First-principles data

r²SCAN predicts that orthorhombic Mg3Nb2O8 in Cmce has a modulus of elasticity in shear of 61 GPa and a Young's modulus of elasticity of 154 GPa.